Al₂Fe₂CaB (space group No. 123); r²SCAN; ε2^inter(0.5 eV): 40; ε2^inter(0.75 eV): 33; ε2^inter(1 eV): 24; ε2^inter(1.25 eV): 20; ε2^inter(1.5 eV): 18; ε2^inter(2 eV): 13
Cr2MnRu (space group Pmmm); r²SCAN; Mn-site Vzz: 2.63 ×10²¹ V/m²; (Vxx − Vyy)/Vzz at the Mn site: 0.72; absolute value of the nuclear quadrupole coupling constant of manganese: 21.0 MHz; highest ν_NQR(Mn): 5.82 MHz; Ru-site Vzz: -1.80 ×10²¹ V/m²; (Vxx − Vyy)/Vzz at the Ru site: 0.72
AuHf₄GeN₂ (space group No. 187); r²SCAN; λ_dip (reflectance): 390 nm; reflectance at the dip minimum: 45 %
Au₅Pt₄ (space group No. 139); r²SCAN; average interband ε₂ between 800 and 2500 nm: 37
Mg₃Ca (space group No. 225); r²SCAN; ε2^inter(0.5 eV): 26; ε2^inter(0.75 eV): 55; ε2^inter(1 eV): 45; ε2^inter(1.25 eV): 34; ε2^inter(1.5 eV): 24; ε2^inter(2 eV): 16
C₆H₂KN₃O₇ (space group No. 11); HSE06; calculated lowest direct bandgap: 2.66 eV; calculated electronic band gap Eg with SOC included: 2.66 eV
Cu5Zn2Ga2 (space group C2/m); r²SCAN; Cu 3d electron count per atom (filled states): 9.8; EF-referenced center of mass of the occupied Cu 3d partial DOS: -3.48 eV; Zn 3d electron count per atom (filled states): 10; EF-referenced center of mass of the occupied Zn 3d partial DOS: -7.71 eV; Ga 4s electron count per atom (filled states): 1.4; EF-referenced center of mass of the occupied Ga 4s partial DOS: -6.98 eV
La2MgIr3As4 (space group P-4m2); r²SCAN; density of states at the Fermi level: 0.34 per eV per atom
HfInCuTe₂Se (space group No. 63); r2SCAN+rVV10 shifted to the HSE06 gap; calculated absorption onset relative to the band gap: 0.26 eV; optical absorption edge at 10 μm⁻¹ (direct transitions only): 0.96 eV; α_dir(589 nm): 29 per μm; ideal solar cell efficiency for a 0.5 μm thick absorber with direct absorption only: 12.3 %
AlZn₃Y (space group No. 107); r²SCAN; density of states at the Fermi level: 0.33 per eV per atom
TlSe-type InGaSe2 (space group I4/mcm); r2SCAN+rVV10; Re(ε) at 633 nm: 14; optical dielectric constant (imaginary part, 633 nm): 6.2
SnZrSrRaO₆ (space group No. 216); r²SCAN; Zr 4d electron count per atom (filled states): 1.9; occupied Zr 4d band centre relative to the VBM: -2.77 eV; Sn 5s electron count per atom (filled states): 0.6; occupied Sn 5s band centre relative to the VBM: -6.16 eV; Sn 5p electron count per atom (filled states): 0.9; occupied Sn 5p band centre relative to the VBM: -3.65 eV